DFT results

With rev-vdW-DF2, we obtain for the transition state for P diffusion into Rh(100) (P coverage 1.7 nm⁻², path between the lowest-energy surface site and the lowest-energy site at 2.15–4.3 Å depth) (remark: the saddle leads to a state with a displaced host atom) a P vibrational frequency (lower of two transverse modes, frozen lattice) of 422 cm^-1 and a frequency ν of the stiffer of the two P vibrations perpendicular to the diffusion path, host held fixed of 507 cm^-1.